DFT results

With GGA-PBEsol, we obtain for InAlSTe (space group Pm) a mean separation ⟨d⟩ between aluminum and its 4 closest neighbors of 2.564 angstrom.
With HSE, we obtain for AlGaN2 (space group Cmmm) a mean separation ⟨d⟩ between aluminum and its 4 closest neighbors of 1.889 angstrom.
Calculations on monoclinic B2AlInPAs3 (space group Cm) with r²SCAN yield a mean separation ⟨d⟩ between aluminum and its 4 closest neighbors of 2.382 angstrom and a mean separation ⟨d⟩ between indium and its 4 closest neighbors of 2.491 angstrom.